1. hexagonal GaN, Ca–Mn complex (Ca_Ga–Mn_Ga), charge 0, spin 3/2, about Cs symmetry, nucleus: Mn with 4 N at 1.77 to 1.93 Å, part of the defect and with the most spin: r2SCAN on HSE06 geometries (remark: transition-metal guests' couplings missed their lab check; the orbital term is left out, and may be large) isotropic ⁵⁵Mn HFC a_iso -63.2 MHz, ⁵⁵Mn anisotropic hyperfine coupling b (A∥ = a + 2b) -39.1 MHz